ion-pair production in the gas phase (e + W(PF3)4 → W(PF3)3⁺ + PF3⁻ + e) / r²SCAN-D4//ωB97X-D3(BJ) (remark: not checked against measurements) / thermochemical threshold energy at 0 K: 10.20 eV